Computed values

Crystal & Symmetry & Functional & Bulk modulus [GPa] \\
\hline
Zr₂Ba₃O₆ & I4/mmm, #139 & r2SCAN & 100 \\
TlAl7Cr8Sb8O48 & Cmm2 & r2SCAN+U & 228 \\